Calculations on the (11-20) surface of RbSnInCl6 (P312) (3.5 Å film) with optB88-vdW yield an electron affinity of 3.93 eV.